Computed values

Crystal  System  Method  Remark  Shortest axis of the pseudocubic unit cell [Å]  Median of the three pseudocubic lattice parameters [Å]  Pseudocubic long-axis length [Å]
monoclinic (P21/c) Hf0.75Zr0.25O2 with Mg on 6.25% of the cation sites and compensating vacancies on 3.12% of the O sites  stress-free, one quasi-random Hf23Zr7Mg2O62 cell  r2SCAN+rVV10  not checked against measurements  5.114  5.152  5.283
vacancy-compensated La-doped Pca2₁ ZrO2, La on 6.25% of cation sites and vacancies on 1.56% of O sites  epitaxially strained to the (001) plane of the polar phase at -2% biaxial strain, in its own lowest-energy orientation, single Zr30La2O63 SQS  DFT-r2SCAN  not checked against measurements  4.997  5.211  5.338
tetragonal (P42/nmc) HfO2 with Sr on 3.12% of the cation sites and Nb on 6.25% of the cation sites  stress-free, one quasi-random Hf29Nb2SrO64 cell  r2SCAN+rVV10  not checked against measurements; the tetragonal cell is distorted, and is tetragonal only on average  5.081  5.087  5.149
oxygen-deficient antipolar Pbca HfO2 with cation fractions of 3.12% Al and 3.12% Y compensated by vacancies at 1.56% of the oxygen positions  σ = 0, single SQS configuration, Hf30AlYO63  r2SCAN+rVV10  not checked against measurements  4.997  5.058  5.214
polar orthorhombic (Pca21) HfO2 with Y on 6.25% of the cation sites and Ta on 6.25% of the cation sites  clamped to the polar phase's (001) plane at -2% biaxial strain, in its own lowest orientation, one quasi-random Hf28Y2Ta2O64 cell  DFT (LDA)  not checked against measurements  4.889  5.085  5.207
orthorhombic antipolar HfO2 (space group No. 61, Pbca) containing lanthanum on 6.25% of its cation sites and charge-balancing oxygen vacancies on 1.56% of its O sites  epitaxially strained to the (001) plane of the polar phase at +2% biaxial strain, in its own lowest-energy orientation, single Hf30La2O63 SQS  r2SCAN+rVV10  not checked against measurements  4.949  5.144  5.369
Ba-Nb co-doped m-ZrO2 (P21/c), 6.25 cat% Ba and 12.5 cat% Nb  σ = 0, single SQS configuration, Zr26Nb4Ba2O64  r2SCAN+rVV10  not checked against measurements  5.174  5.244  5.307
antipolar o-HfO2 (Pbca) with 6.25% of cation sites occupied by Ca and 6.25% by W  σ = 0, single SQS configuration, Hf28Ca2W2O64  DFT (LDA)  not checked against measurements  4.957  5.012  5.175
antipolar orthorhombic (Pbca) HfO2 with Mg on 3.12% of the cation sites and W on 3.12% of the cation sites  stress-free, one quasi-random Hf30MgWO64 cell  DFT-PBEsol  not checked against measurements  4.984  5.042  5.208
centrosymmetric orthorhombic (Pbcn) Hf0.5Zr0.5O2 with Sr dopants on 6.25% and Ta dopants on 12.5% of the metal sites  σ = 0, single SQS configuration, Hf13Zr13Ta4Sr2O64  DFT-PBEsol  not checked against measurements  4.974  5.193  5.627
antipolar orthorhombic (Pbca) ZrO2 with Sc on 6.25% of the cation sites, compensating vacancies on 1.56% of the O sites and uncompensated vacancies on 3.12% of the O sites  stress-free, one quasi-random Zr30Sc2O61 cell  DFT-r2SCAN  not checked against measurements  5.046  5.089  5.255
monoclinic (P21/c) ZrO2 with Sc on 12.5% of the cation sites and compensating vacancies on 3.12% of the O sites  clamped to the polar phase's (001) plane at -2% biaxial strain, in its own lowest orientation, one quasi-random Zr28Sc4O62 cell  DFT (LDA)  not checked against measurements  4.924  5.045  5.351